Calculated properties

Q: What does r²SCAN give for Sr6Ru5O18 in R-3?
A: The mass density is 6.05 g cm⁻³, the energy relative to competing phases is 3 meV per atom, the E_coh is 5.30 eV/atom and the density of states at the Fermi level is 0.10 per eV per atom.

Q: What does r²SCAN give for RbKBa5Nb8O26 in P2/m, no. 10?
A: The mass density is 5.08 g cm⁻³ and the E_coh is 6.37 eV/atom.

Q: What does r2SCAN+rVV10 give for Ba2Gd2O5 in P4mm, no. 99?
A: The mass density is 6.64 g cm⁻³, the energy relative to competing phases is 119 meV per atom and the E_coh is 6.30 eV/atom.

Task: estimate the r²SCAN result for Li2SrBr4 in C2/m.
Answer: mass density 3.22 g cm⁻³, energy relative to competing phases 30 meV per atom and E_coh 3.47 eV/atom